Computed values

amorphous InGaZnO4 of low density (5.24 g/cm³), Zn atom (bonded to 3 O; to 4 O without the defect; 1.60 Å from the defect) at an O vacancy holding one H (charge -1; as H on metal; the missing O was bonded to 1 In, 2 Ga and 1 Zn; nearest metals Zn at 1.6 Å, In at 2.0 Å, Ga at 2.3 Å, In at 3.2 Å and Ga at 3.4 Å) / r²SCAN (remark: not checked against measurements; a learned potential made the glass; it may ionize in a larger cell; metals trap two of the electrons, and in HSE06 such forms are almost never as stable as charge +1; without the cell's charged background, about 0.2 eV higher per unit of positive charge; with the core hole its sign may differ) / initial-state chemical shift of the Zn 1s binding energy from its mean in the defect-free film: 0.37 eV / change in the atom's initial-state Zn 1s binding energy on introducing the defect: 0.76 eV